Calculated properties

- NbAuGa2 (space group P4/mmm, no. 123): r²SCAN reflectivity at 450 nm 46 %, reflectivity at 550 nm 46 %, reflectivity at 633 nm 46 %, reflectivity at 650 nm 46 %
- YNi3Ga2 (space group P6/mmm): r²SCAN reflectivity at 450 nm 43 %, reflectivity at 550 nm 40 %, reflectivity at 633 nm 55 %, reflectivity at 650 nm 58 %